Calculated properties

KInO2 in R-3m by r2SCAN (remark: without LO-TO splitting) => highest Γ-point phonon frequency 488 cm-1
MgCu2Si2 in I4/mmm by PBEsol => V/N 15 A^3/atom